Within r²SCAN, Nb4VRu3 [Cmmm, #65] is found to have a formation energy of -0.30 eV atom⁻¹.
Within GGA-PBEsol, the (11-20) surface of InAsF6 [R-3] (3.8 Å film) is found to have a CBM depth below vacuum of 3.77 eV.
Within HISS, the (001) surface of PdAg2 [Pnma] (9.1 Å film) is found to have an electron work function of 4.39 eV.
The neutral As vacancy (site 2 of 6) in In4Al3As6Sb [Cm, #8] (42-site supercell) was studied in N12-SX, where its calculated largest gap near EF equals 0.295 eV and its calculated energy of the lowest unoccupied state relative to the highest occupied state equals 0.000 eV.
Ge4C(1 1 0) [C2/m, #12] (thickness t = 3.6 Å) was studied in BEEF-vdW (remark: doubtful), where its electron work function equals 4.75 eV.
An Y-for-La substitution in Ba3Mg4La [P4/mmm, #123] (substituted fraction x = 1/4) was studied in HSE06, where its electronic density of states near the Fermi level (within about 0.4 eV) equals 0.805 states/eV per atom.
Within optB86b-vdW, Ag substituting for Ni in BaNiO3 [P63mc] (1 in 6) is found to have a total magnetization of the cell of 0.999 Bohr magnetons and a largest atomic spin magnetic moment of 0.287 Bohr magnetons.
AuAg3 [Cmcm, #63] was studied in rMS-RPBEl, where its electronic density of states near the Fermi level (within about 0.2 eV) equals 0.307 states/eV per atom.